Simulation summary

formula & space group & system & functional & remark & result & measured \\
\hline
Zn5Cu4 & I4/mmm, no. 139 & under an applied pressure of 4 GPa & SevenNet-l3i5 (machine-learned potential) & doubtful: it relaxed to a cell whose proportions differ from the given one's by over 8% & lowest optical phonon at the zone centre (negative if imaginary) 110.5 cm⁻¹ & - \\
AlN & R3m, no. 160 & under an applied pressure of 7.5 GPa & r2SCAN & - & lowest optical phonon at the zone centre (negative if imaginary) 144.8 cm⁻¹; mean lattice thermal conductivity at 300 K 273.8 W/(m K); lattice thermal conductivity across the c axis at 300 K 301.0 W/(m K); mean lattice thermal conductivity at 300 K with a single isotope of each element 274.2 W/(m K) & AlN (P63mc) at ambient pressure: thermal conductivity = 285 W/(m K) (300 K); AlN (wurtzite, P63mc) at ambient pressure: thermal conductivity = 2.85 W/(cm K) (300 K, highest measured value) \\
SrIn2P2 & P63/mmc & - & r2SCAN & - & lowest optical phonon at the zone centre (negative if imaginary) 37.32 cm⁻¹; mean lattice thermal conductivity at 300 K 7.532 W/(m K); lattice thermal conductivity along the c axis at 300 K 5.593 W/(m K); mean lattice thermal conductivity at 300 K with a single isotope of each element 7.560 W/(m K) & - \\
Cd2Cu2SiGe & P-6m2, no. 187 & - & r2SCAN & doubtful: it relaxed to a cell whose proportions differ from the given one's by over 8% & lowest optical phonon at the zone centre (negative if imaginary) -37.11 cm⁻¹ & - \\
SrPb2Bi & P4/mmm, no. 123 & - & vdW-DF-C09 & doubtful: the differences between the cells may be largely numerical noise or rounding & lowest optical phonon at the zone centre (negative if imaginary) 42.98 cm⁻¹ & - \\
ordered MgSe0.5Te0.5 & R-3m, no. 166 & +1% [1-100] uniaxial strain, lateral dimensions fixed & HSE06 & - & lowest optical phonon at the zone centre (negative if imaginary) 69.78 cm⁻¹ & - \\
MgLaAg2Al & I-4m2, no. 119 & - & r2SCAN & - & lowest optical phonon at the zone centre (negative if imaginary) 78.03 cm⁻¹ & - \\
Al2SnO5 & Cmcm, no. 63 & - & PBEsol & - & lowest optical phonon at the zone centre (negative if imaginary) 121.6 cm⁻¹; mean electronic relative permittivity 3.541; long-wavelength refractive index (mean over directions) 1.882 & - \\